Simulation summary

formula & symmetry & theory & ΔE$_{f}$ [eV per atom] \\
\hline
La$_{2}$BC$_{2}$ & I4/mmm, tetragonal & r²SCAN & -0.43 \\
CsMnS2 & C2/c & r2SCAN+rVV10 & -1.19 \\
Li$_{3}$Nd$_{2}$PmSe$_{6}$ & C2/m, monoclinic & r²SCAN & -1.92 \\
HfFeCo$_{2}$ & R$\bar{3}$m, rhombohedral & r²SCAN & -0.22 \\
CaCoIrP$_{2}$ & I$\bar{4}$m2, tetragonal & r²SCAN & -0.86 \\
LaTaGe$_{3}$ & P6$_{3}$/mmc, hexagonal & r²SCAN & -0.61 \\
Ca$_{3}$GaN$_{3}$ & P2$_{1}$/c, monoclinic & r²SCAN & -0.95 \\
Ca$_{2}$CeS$_{4}$ & Pbam, orthorhombic & r²SCAN & -2.23 \\